First-principles data

- trigonal MnTi5S10 (P-3m1): r²SCAN+rVV10 nearest-neighbour Ti–S distance 2.39 angstrom, nearest-neighbour Mn–S distance 2.50 angstrom
- tetragonal Ca2SeS (P4/mmm): r²SCAN nearest-neighbour Ca–S distance 2.91 angstrom, nearest-neighbour Ca–Se distance 2.91 angstrom
- orthorhombic HfRhGe2 (Pbam): r²SCAN NN Ge–Ge separation 2.42 angstrom, nearest-neighbour Rh–Ge distance 2.48 angstrom, nearest-neighbour Hf–Ge distance 2.73 angstrom
- tetragonal Ca2Pd4AgGa3 (P-4m2): r²SCAN nearest-neighbour Pd–Ga distance 2.45 angstrom, nearest-neighbour Pd–Ag distance 2.68 angstrom, nearest-neighbour Ca–Pd distance 3.08 angstrom
- orthorhombic Sc6Cu5In (Cmmm): r²SCAN nearest-neighbour Sc–Cu distance 2.77 angstrom, nearest-neighbour Sc–In distance 2.92 angstrom
- monoclinic lanthanum yttrium sulfide (LaYS3) (P2_1/m): r²SCAN+rVV10 nearest-neighbour Y–S distance 2.62 angstrom, nearest-neighbour La–S distance 2.85 angstrom
- bayerite alumina trihydrate (P2_1/c): r²SCAN+rVV10 nearest-neighbour O–H distance 0.97 angstrom, nearest-neighbour Al–O distance 1.87 angstrom
- NbPd2Ge3 (Pmc21): r²SCAN nearest-neighbour Pd–Ge distance 2.50 angstrom, nearest-neighbour Nb–Ge distance 2.62 angstrom
- trigonal SrErInCl6 (P-31c): r²SCAN+rVV10 nearest-neighbour Er–Cl distance 2.61 angstrom, nearest-neighbour Sr–Cl distance 2.88 angstrom, nearest-neighbour In–Cl distance 3.15 angstrom
- tetragonal Ca2AuGa3Al4 (P-4m2): r²SCAN nearest-neighbour Ga–Al distance 2.50 angstrom, nearest-neighbour Au–Al distance 2.58 angstrom, nearest-neighbour Ca–Al distance 3.24 angstrom
- orthorhombic Mg2RuRhAs2 (Ibam): r²SCAN nearest-neighbour Ru–As distance 2.48 angstrom, nearest-neighbour Rh–As distance 2.57 angstrom, nearest-neighbour Mg–As distance 2.70 angstrom
- tetragonal LiPdInF6 (P4_2nm): r²SCAN nearest-neighbour Li–F distance 2.05 angstrom, nearest-neighbour In–F distance 2.08 angstrom, nearest-neighbour Pd–F distance 2.15 angstrom